Task: estimate the r2SCAN+rVV10 result for the reaction MoCl5 → MoCl4* + Cl* at a full inhibitor layer of butylsilane (bound by SiH3(nBu) → SiC4H11* + ½ H2; 4.7 per nm²) on bare W(110) (1.48 nm² cell) (remark: other bonds change too; the inhibitors move aside, over an unknown barrier).
Answer: Bader charge of the reacting Mo atom at the transition state 1.32 e and Bader charge of the reacting Cl atom at the transition state -0.60 e

Q: What does r2SCAN+rVV10 give for the reaction MoCl5 → MoCl4* + Cl* at a full inhibitor layer of aniline (bound by aniline → aniline*; 1.3 per nm²) on clean Ir(111) (in-plane cell area 1.59 nm²)?
A: The Bader charge of the reacting Mo atom at the transition state is 1.62 e and the Bader charge of the reacting Cl atom at the transition state is -0.52 e.

Q: What does r2SCAN+rVV10 give for the reaction MoOF3* + H2 → MoHOF2* + HF on MoOF4-reacted amorphous WO3 (4.1 OH/nm², tungsten native-oxide model), i.e. after O-H* + MoOF4 → O-MoOF3* + HF (in-plane cell area 1.46 nm²) (remark: one patch of a glass that a learned potential made; the precursor's own reaction is doubtful)?
A: The Bader charge of the reacting Mo atom at the transition state is 2.88 e and the Bader charge of the reacting F atom at the transition state is -0.71 e.

Task: estimate the r2SCAN+rVV10 result for the reaction MoO2(acac)* + H2 → MoHO2* + Hacac on amorphous Si3N4 with 4.3 NH2 and 4.3 NH per nm², carrying the product of N-H* + MoO2(acac)2 → N-MoO2(acac)* + Hacac (in-plane cell area 2.33 nm²) (remark: one patch of a glass that a learned potential made; the precursor's own reaction is doubtful; the reference surface relaxed to a lower form; the slab has a lower form).
Answer: Bader charge of the reacting Mo atom at the transition state 2.55 e

Task: estimate the r2SCAN+rVV10 result for the reaction MoO2Cl2 → MoO2Cl* + Cl* at a full inhibitor layer of (dimethylamino)trimethylsilane (bound by SiMe3(NMe2) → SiC5H14N* + ½ H2; 2.2 per nm²), less one molecule per cell, on clean Ru(10-10) (in-plane cell area 0.92 nm²) (remark: r2SCAN+rVV10's magnetism here may be an artefact).
Answer: Bader charge of the reacting Mo atom at the transition state 1.83 e and Bader charge of the reacting Cl atom at the transition state -0.53 e

Task: estimate the r2SCAN+rVV10 result for the reaction Mo(CO)2(NO)* + H2 → Mo(CO)(NO)(H2)* + CO on amorphous SiO2 with 4.1 OH per nm², carrying the product of O-H* + Mo(MeCp)(CO)2(NO) → O-Mo(CO)2(NO)* + MeCpH (1.45 nm² cell) (remark: one patch of a glass that a learned potential made; the saddle may be that of another motion; the slab has a lower form).
Answer: Bader charge of the reacting Mo atom at the transition state 1.68 e and Bader charge of the reacting C atom at the transition state 1.22 e

Task: estimate the r2SCAN+rVV10 result for the reaction RuCp2 → C10H9Ru* + H* (by C-H scission, on the surface's metal atoms; RuCp2 = bis(cyclopentadienyl)ruthenium) on Mo(110), with half a layer of O in threefold hollows (2×1) (1.12 nm² cell).
Answer: Bader charge of the reacting Mo atom at the transition state 0.61 e, Bader charge of the reacting C atom at the transition state -0.43 e and Bader charge of the reacting H atom at the transition state -0.09 e

Q: What does r2SCAN+rVV10 give for the reaction MoCl5 → MoCl4* + Cl* at a full inhibitor layer of butanethiol (bound by BuSH → C4H9S* + ½ H2; 5.9 per nm²), less one molecule per cell, on bare Cu(100) (1.01 nm² cell) (remark: an inhibitor lifts off the surface, over an unknown barrier; includes a rearrangement of the surface; the inhibitors move aside, over an unknown barrier; the reference layer relaxed to a lower form)?
A: The Bader charge of the reacting Mo atom at the transition state is 1.70 e and the Bader charge of the reacting Cl atom at the transition state is -0.61 e.

Task: estimate the r2SCAN+rVV10 result for the reaction MoOF3* + H2 → MoHF3(OH)* on Cu2O(100) with 5.6 bridging OH/nm² standing in for copper's native oxide, carrying the product of the reaction O-H* + MoOF4 → O-MoOF3* + HF (in-plane cell area 1.43 nm²) (remark: the precursor's own reaction is doubtful).
Answer: Bader charge of the reacting Mo atom at the transition state 2.57 e and Bader charge of the reacting O atom at the transition state -0.93 e

Task: estimate the r2SCAN+rVV10 result for the reaction RuCp2 → Ru(C5H5)* + C5H5* (RuCp2 = bis(cyclopentadienyl)ruthenium) on amorphous MoO3 with 4.1 OH per nm² (a model of molybdenum's native oxide) (1.46 nm² cell) (remark: one patch of a glass that a learned potential made; the saddle covers only part of the step).
Answer: Bader charge of the reacting Mo atom at the transition state 2.59 e, Bader charge of the reacting O atom at the transition state -0.87 e and Bader charge of the reacting Ru atom at the transition state 0.98 e

Q: What does r2SCAN+rVV10 give for the reaction MoO2Br* + H2 → MoHO2* + HBr on amorphous TiO2 (4.1 OH per nm²) that has undergone O-H* + MoO2Br2 → O-MoO2Br* + HBr (in-plane cell area 1.46 nm²) (remark: one patch of a glass that a learned potential made; the precursor's own reaction is doubtful)?
A: The Bader charge of the reacting Mo atom at the transition state is 2.58 e and the Bader charge of the reacting Br atom at the transition state is -0.47 e.